Computed values

## ZnAlPSe (space group R3m), Zn vacancy
HSE06 hybrid DFT results
remark: further charges may be stable
E(-1/-2) - E_VBM: 1.32 eV
E_CBM - E(-1/-2): 1.59 eV

## chalcopyrite Ga2SbAs, O incorporated on the Sb sublattice (OSb)
r2SCAN+rVV10 with HSE06 band edges results
remark: further charges may be stable
acceptor ionization energy (0/-1): 0.07 eV
E_CBM - E(0/-1): 1.00 eV